DFT results

At the r2SCAN level, a Zn atom (bonded to 5 O; 3.91 Å from the defect) at an O vacancy holding two H (charge +2; as one H on metal and a hydroxyl; the missing O was bonded to 1 Ga and 3 Zn; nearest metals Ga at 1.7 Å, Zn at 2.3 Å, Zn at 2.8 Å, Zn at 3.0 Å and Zn at 3.4 Å) in amorphous Ga-Zn oxide (Ga:Zn = 1:2) (remark: not checked against measurements; a learned potential made the glass; without the cell's charged background, about 0.2 eV higher per unit of positive charge; with the core hole its sign may differ) shows an initial-state Zn 1s core-level shift (CLS) from the mean Zn binding energy in the defect-free film of -0.05 eV and an initial-state chemical shift of the Zn 1s XPS binding energy from the same atom's defect-free value of -0.03 eV.